According to HSE06+D3(BJ), an S vacancy with added F near the interface of amorphous Al2O3 on monolayer MoS2 (1.5 Å into the monolayer MoS2 from interface 1) (remark: one site in one model; this method missed its lab check) has an isotropic Mo-95 hyperfine coupling of the atom with the most spin (charge state 0) of 59.3 MHz.